Computed values

When Mn2Li2NiO6 in R3 is calculated with TM, the largest local magnetic moment (spin contribution) is 2.695 Bohr magnetons.
When MnScGe in P4/nmm is calculated with r²SCAN (remark: doubtful; without LO-TO splitting), the top zone-centre optical mode is 250 1/cm.
When AgErTe2 in P-42_1m (P = 1 GPa) is calculated with CHGNet 0.3.0 (machine-learned potential) (remark: doubtful: it relaxed to a cell whose proportions differ from the given one's by over 8%), the cell volume per atom is 29 Å^3/atom.
When AlGaScN3 in P3m1 (sheared by +5.4% between the [0001] and [11-20] axes) is calculated with LDA, the calculated minimum vertical band gap is 1.825 eV.
When Co2AlSn in P4/mmm (P4/mmm order with 33% unlike pairs) is calculated with PBEsol, the electronic DOS in a window of about ±0.4 eV centered on the Fermi energy is 0.543 states/eV per atom, the DOS spin polarization near E_F is 3.58 %, the largest local magnetic moment (spin contribution) is 0.651 Bohr magnetons and the relative energy vs. the P4/mmm ordering with 67% heteroatomic pairs is 8.454 meV per atom.
When Ge3Si in P21/m (-1% biaxial strain in the (001) plane) is calculated with r²SCAN, the lowest zone-center optical phonon frequency (negative if imaginary) is 52.48 1/cm.
When AlInO3 in R3c ((0001) in-plane biaxial strain of -1.5%) is calculated with DD-r²SCANH, the calculated bandgap energy is 5.6 eV.
We ran PBEsol on Ba2GeO4 in Ama2 and found that its cell volume per atom is 18 Å^3/atom.
We ran HSE06 on TaO2 in P2_1/c and found that its ⟨d_NN⟩ (Ta site, 6-fold coordination) is 2.055 angstrom.
When VHfSi in P-62m is calculated with PET-OMat-S (machine-learned potential), the bulk modulus K is 161 GPa.
When CsCl-type ZnO is calculated with optPBE-vdW, the calculated bandgap energy is 0.0 eV. When ZnO (phase not stated) is measured, the band gap is 3.37 eV (bulk literature value).
When ordered Rb0.25K0.75I in Cmmm is calculated with SevenNet-0 (machine-learned potential), the formation energy from the elements is -1.6 eV/atom.